First-principles data

RPA@r²SCAN run on Rh3TiB (Pm-3m) finished: formation energy from the elements = -0.5 eV/atom
GGA-PBEsol run on Zn2Hg3Mg2S7 (R3m) finished: formation energy from the elements = -0.7 eV/atom